Calculated properties

crystal  system  method  remark  photon energy at which the O K-edge absorption cross section first reaches 0.25 Mb [eV]  O K-edge XAS intensity-weighted average energy (IWAE, 528–548 eV) [eV]  X-ray energy at which the O K-edge absorption has its only peak [eV]
amorphous InGaZnO4 with a low mass density of 4.75 g cm⁻³  O atom (of a hydroxyl; neighbours Zn at 1.96 Å (which has 4 O), Zn at 2.02 Å (4 O), In at 2.52 Å (5 O); H at 0.963 Å; 0.96 Å from the defect) at interstitial H (charge +1; as a hydroxyl; nearest metals Zn at 2.6 Å, Zn at 2.6 Å and In at 3.1 Å), broadening of 1 eV, energy axis shifted so the ZnO peak matches experiment  r²SCAN with half a core hole  such values missed their lab check; a learned potential made the glass  534.31  539.84  536.7